Simulation summary

ωB97M-V/SMD//B3LYP-D4 run on OH⁻ attack on a Si(OH)3-OSi(OH)3 cluster representing SiO2 with Si–O bond rupture in aqueous medium, 1 further explicit water, etchant at 1 mol/L, associative path (remark: this method missed its lab check; the change with temperature is unreliable; with so few waters the separated reactants lie too high, so the etchant seems too reactive) finished: Gibbs free energy barrier at 80 °C (largest rise from the reactants or any preceding minimum) = 52.8 kJ/mol, log10 of the Eyring rate constant per bond (s⁻¹) at 80 °C and 1 M etchant = 5.1
ωB97M-V/SMD//B3LYP-D4 run on the aqueous oxidation of the In-As bond of In(OH)2(H2O)-AsH2 (a cluster model of InAs) by Br2, 3 further explicit waters, etchant at 1 mol/L, multistep oxidation (remark: this method missed its lab check; the change with temperature is unreliable; another path, with a much lower barrier, may be taken instead; rough, as its top isn't a saddle; the metal has fewer neighbors than in many solids, so may react far more easily than its film; the metal may hold too few waters; ωB97M-V's barriers on metals are below measured ones) finished: Gibbs free energy barrier at 80 °C (largest rise from the reactants or any preceding minimum) = 25.4 kJ/mol, log10 of the Eyring rate constant per bond (s⁻¹) at 80 °C and 1 M etchant = 9.1
ωB97M-V/SMD//B3LYP-D4 run on aqueous etch step in which acetic acid breaks the Si-O bond of the SiO2 model cluster Si(OH)3-OSiH3, associative pathway, 3 additional explicit waters, etchant concentration 1 mol/L (remark: this method missed its lab check; the change with temperature is unreliable) finished: Gibbs free energy barrier at 80 °C (largest rise from the reactants or any preceding minimum) = 91.7 kJ/mol, log10 of the Eyring rate constant per bond (s⁻¹) at 80 °C and 1 M etchant = -0.7
ωB97M-V/SMD//B3LYP-D4 run on water-induced Ge–O bond scission in aqueous GeCl2(OH)-OGeH3 (a molecular model of GeO2), 3 additional explicit water molecules, pure water, associative mechanism (remark: this method missed its lab check; the change with temperature is unreliable) finished: Gibbs free energy barrier at 80 °C (largest rise from the reactants or any preceding minimum) = 38.3 kJ/mol, log10 of the reaction rate per bond in 1/s from the Eyring equation for pure water at 80 °C = 7.2, Gibbs free energy barrier at 160 °C (largest rise from the reactants or any preceding minimum) = 52.3 kJ/mol, log10 of the reaction rate per bond in 1/s from the Eyring equation for pure water at 160 °C = 6.7
ωB97M-V/SMD//B3LYP-D4 run on SiGe cluster model Si(GeH3)(OH)2-H undergoing Si-H oxidation by aqueous HO2⁻, microsolvated by 3 additional H2O, c(etchant) = 1 mol/L, oxidation in multiple steps (remark: this method missed its lab check; the change with temperature is unreliable) finished: Gibbs free energy barrier at 80 °C (largest rise from the reactants or any preceding minimum) = 61.6 kJ/mol, log10 of the Eyring rate constant per bond (s⁻¹) at 80 °C and 1 M etchant = 3.8
ωB97M-V/SMD//B3LYP-D4 run on water-induced Ga–P bond scission in aqueous GaCl2(H2O)-PH2 (a molecular model of GaP), extra explicit H2O: 3, medium: pure water, reaction: hydrolysis (remark: this method missed its lab check; the change with temperature is unreliable; the metal has fewer neighbors than in many solids, so may react far more easily than its film; the metal may hold too few waters; ωB97M-V's barriers on metals are below measured ones) finished: Gibbs free energy barrier at 80 °C (largest rise from the reactants or any preceding minimum) = 68.8 kJ/mol, log10 of the reaction rate per bond in 1/s from the Eyring equation for pure water at 80 °C = 2.7, Gibbs free energy barrier at 160 °C (largest rise from the reactants or any preceding minimum) = 82.9 kJ/mol, log10 of the reaction rate per bond in 1/s from the Eyring equation for pure water at 160 °C = 3.0
ωB97M-V/SMD//B3LYP-D4 run on splitting of the Si–O linkage of SiF3-OSi(NH2)3 (a molecular model of silicon oxynitride) by HF acting with the H3O⁺ cation in aqueous media, with 3 extra water molecules treated explicitly, 1 mol L⁻¹ preassembled etchant, via an associative pathway (remark: this method missed its lab check; the change with temperature is unreliable) finished: Gibbs free energy barrier at 80 °C (largest rise from the reactants or any preceding minimum) = 43.8 kJ/mol, log₁₀(k_TST/s⁻¹) per bond (80 °C, [preassociated etchant] = 1 M) = 6.4
ωB97M-V/SMD//B3LYP-D4 run on Ge-H cleavage reaction between the OH⁻ anion and SiGe in aqueous media (cluster model: Ge(SiH3)(OH)2-H), associative pathway, 3 additional explicit waters, etchant concentration 1 mol/L (remark: this method missed its lab check; the change with temperature is unreliable; ωB97M-V's barriers for Ge and SiGe are far above those from measured etch rates) finished: Gibbs free energy barrier at 80 °C (largest rise from the reactants or any preceding minimum) = 98.7 kJ/mol, log10 of the Eyring rate constant per bond (s⁻¹) at 80 °C and 1 M etchant = -1.7
ωB97M-V/SMD//B3LYP-D4 run on wet-etch step in which aqueous F⁻ with NH4⁺ cleaves the Si-Si bond of Si(OH)3-SiH3 (cluster model of Si), with 3 extra water molecules treated explicitly, 1 mol L⁻¹ preassembled etchant, via an associative pathway (remark: this method missed its lab check; the change with temperature is unreliable) finished: Gibbs free energy barrier at 80 °C (largest rise from the reactants or any preceding minimum) = 61.9 kJ/mol, log₁₀(k_TST/s⁻¹) per bond (80 °C, [preassociated etchant] = 1 M) = 3.7
ωB97M-V/SMD//B3LYP-D4 run on HF-mediated Ga–P bond scission in the GaP model cluster Ga(OH)2(H2O)-PH2 in water, 1 further explicit water, etchant at 1 mol/L, a path on which the metal first binds the new group (remark: this method missed its lab check; the change with temperature is unreliable; the metal has fewer neighbors than in many solids, so may react far more easily than its film; the metal may hold too few waters; ωB97M-V's barriers on metals are below measured ones) finished: Gibbs free energy barrier at 80 °C (largest rise from the reactants or any preceding minimum) = 70.5 kJ/mol, log10 of the Eyring rate constant per bond (s⁻¹) at 80 °C and 1 M etchant = 2.4
ωB97M-V/SMD//B3LYP-D4 run on Si-Si bond oxidation in an aqueous medium with HO2⁻ as the oxidant (silicon represented by a Si(OH)3-SiH3 cluster), microsolvated by 6 additional H2O, c(etchant) = 1 mol/L, oxidation in multiple steps (remark: this method missed its lab check; the change with temperature is unreliable) finished: Gibbs free energy barrier at 80 °C (largest rise from the reactants or any preceding minimum) = 40.4 kJ/mol, log10 of the Eyring rate constant per bond (s⁻¹) at 80 °C and 1 M etchant = 6.9
ωB97M-V/SMD//B3LYP-D4 run on aqueous cleavage of the Si-O bond of Si(OH)2(O⁻)-OSiH3 (a cluster model of SiO2 in an alkali) by F⁻, associative pathway, 3 additional explicit waters, etchant concentration 1 mol/L (remark: this method missed its lab check; the change with temperature is unreliable; continuum solvation is poor at so high a charge) finished: Gibbs free energy barrier at 80 °C (largest rise from the reactants or any preceding minimum) = 68.5 kJ/mol, log10 of the Eyring rate constant per bond (s⁻¹) at 80 °C and 1 M etchant = 2.7
ωB97M-V/SMD//B3LYP-D4 run on the aqueous cleavage of the Si-O bond of Si(OH)3-OSi(OH)3 (a cluster model of SiO2) by acid hydrolysis with H3O⁺, 2 further explicit waters, etchant at 1 mol/L, associative path (remark: this method missed its lab check; the change with temperature is unreliable; probably too high, as the hydronium must stay beside the bond) finished: Gibbs free energy barrier at 80 °C (largest rise from the reactants or any preceding minimum) = 92.2 kJ/mol, log10 of the Eyring rate constant per bond (s⁻¹) at 80 °C and 1 M etchant = -0.8, Gibbs free energy barrier at 160 °C (largest rise from the reactants or any preceding minimum) = 106.7 kJ/mol, log10 of the Eyring rate constant per bond (s⁻¹) at 160 °C and 1 M etchant = 0.1
ωB97M-V/SMD//B3LYP-D4 run on H2F3⁻ attack on a SiF3-OSi(OH)3 cluster representing SiO2 with Si–O bond rupture in aqueous medium, associative pathway, 3 additional explicit waters, etchant concentration 1 mol/L (remark: this method missed its lab check; the change with temperature is unreliable) finished: Gibbs free energy barrier at 80 °C (largest rise from the reactants or any preceding minimum) = 23.4 kJ/mol, log10 of the Eyring rate constant per bond (s⁻¹) at 80 °C and 1 M etchant = 9.4
ωB97M-V/SMD//B3LYP-D4 run on Si–O bond-breaking reaction with two HF in aqueous etching of SiO2, modeled by the Si(OSiH3)(OH)2-OSiH3 cluster, with 3 extra water molecules treated explicitly, 1 mol L⁻¹ preassembled etchant, via an associative pathway (remark: this method missed its lab check; the change with temperature is unreliable) finished: Gibbs free energy barrier at 80 °C (largest rise from the reactants or any preceding minimum) = 72.8 kJ/mol, log₁₀(k_TST/s⁻¹) per bond (80 °C, [preassociated etchant] = 1 M) = 2.1
ωB97M-V/SMD//B3LYP-D4 run on water-induced Si–O bond scission in aqueous Si(OH)3-OSi(OH)3 (a molecular model of SiO2), 1 further explicit water, in pure water, associative path (remark: this method missed its lab check; the change with temperature is unreliable) finished: Gibbs free energy barrier at 80 °C (largest rise from the reactants or any preceding minimum) = 118.5 kJ/mol, log10 of the reaction rate per bond in 1/s from the Eyring equation for pure water at 80 °C = -4.7, Gibbs free energy barrier at 160 °C (largest rise from the reactants or any preceding minimum) = 133.9 kJ/mol, log10 of the reaction rate per bond in 1/s from the Eyring equation for pure water at 160 °C = -3.2